Simulation summary

DFT-HSE06 gives a neutral Nb vacancy in Nb2Fe in I4/mmm (27-atom cell) a density of states within about 0.4 eV of the Fermi level of 0.622 states/eV per atom, a spin polarisation near the Fermi level of -3.59 %, a net spin moment of the cell of 10.05 μB and a largest spin moment on one atom of 2.698 μB.
r2SCAN+SOC predicts that Cd substituting for Cu in Sc4AgCu2Zn in R-3m (1 in 8) has a density of states within about 0.4 eV of the Fermi level of 0.749 states/eV per atom.
DFT-r2SCAN predicts that the point defect Ca_{Ni} in LaNiO3 in R-3c, rhombohedral (site fraction 1/8) has a density of states within about 0.4 eV of the Fermi level of 0.063 states/eV per atom, a spin polarisation near the Fermi level of 70.96 %, a net spin moment of the cell of 6 μB and a largest spin moment on one atom of 1.390 μB.
optB86b-vdW gives LaOsGe3 in I4mm, tetragonal a density of states within about 0.4 eV of the Fermi level of 0.382 states/eV per atom.